TiSiAs [P4/nmm]; DFT-PBEsol; K<sub>0</sub>: 139 GPa
NbNa<sub>3</sub>S<sub>4</sub> [P-42<sub>1</sub>c, tetragonal]; r2SCAN+rVV10; atomic volume: 22.5 Å3/atom
As<sub>2</sub>S<sub>3</sub> [P6<sub>3</sub>cm, hexagonal], (11-20) surface; r2SCAN+rVV10; surface energy σ: 0.30 J/m²
Be<sub>2</sub>PoTe [P-4m2, tetragonal], H<sub>i</sub>; the study of a defect (r2SCAN, against HSE06's band edges); ΔH<sub>f</sub> of the defect at E<sub>F</sub> = E<sub>VBM</sub> + E<sub>g</sub>/2 in its most favorable growth limit: 1.69 eV
Ni<sub>8</sub>Zr<sub>7</sub>Sb<sub>8</sub> [F-43m, cubic]; DFT-r2SCAN; theoretical density: 7.71 g cm⁻³; E<sub>compound</sub> − E<sub>competing</sub> phases: 2 meV atom⁻¹; E<sub>coh</sub>: 4.96 eV/atom; N(E<sub>F</sub>): 0.48 per eV per atom
AgLa<sub>2</sub>PO<sub>2</sub> [P3m1, trigonal]; DFT-r2SCAN; clamped-ion permittivity ε<sub>∞</sub> computed with the r2SCAN functional: 9.17
KBa<sub>7</sub>Cu<sub>4</sub>As<sub>7</sub>O<sub>32</sub>S [Pm, monoclinic]; DFT-HSE06 (remark: the magnetic order is undecided); maximum magnetic moment on an individual atom: 0.75 μ_B; saturation magnetisation μ_0M_s: 0.00 T; magnetic energy difference ΔE = E<sub>other</sub> − E<sub>FM</sub> (lowest-energy other order): -7 meV per magnetic atom
In<sub>3</sub>Ta<sub>6</sub>C<sub>4</sub> [R-3m, rhombohedral]; DFT-r2SCAN; K<sub>0</sub>: 166 GPa
Co3OsIr2 [Amm2]; DFT-r2SCAN; modulus of rigidity (G): 134 GPa; tensile modulus: 348 GPa
Mo<sub>3</sub>Cr<sub>2</sub>LiO<sub>12</sub> [P-1, triclinic]; DFT-HSE06; calculated band-gap energy: 1.91 eV
GaCoNd [Pnma, orthorhombic]; DFT-r2SCAN (remark: 4f moments left out); maximum magnetic moment on an individual atom: 1.54 μ_B; saturation magnetisation μ_0M_s: 0.00 T; Fermi-level spin polarization magnitude: 0.00 %; magnetic energy difference ΔE = E<sub>other</sub> − E<sub>FM</sub> (lowest-energy other order): -56 meV per magnetic atom
Cu<sub>4</sub>YLa [C2/m, monoclinic], (001) surface; DFT-r2SCAN; surface energy σ: 1.00 J/m²